First-principles data

α-aluminum oxide, substitutional Ga on the Al site paired with substitutional Si on the Al site, C1 geometry, q = +1 | HSE06 at r²SCAN's lattice | mean distance from Si to 3 O neighbours (for the defect's Si) 1.761 Å
HfO2 (Pca21), N on O's site next to Si on Hf's site, charge +1, at a 3-fold site of O, C1 symmetry | HSE06 at r²SCAN's lattice | mean distance from Si to 3 O neighbours (for the defect's Si) 1.675 Å | bond length N-O (at the defect) 1.511 Å